Simulation summary

Crystal  Symmetry  Theory  Formation energy [eV per atom]
ZnAlBS4  I-4  r²SCAN+rVV10  -0.90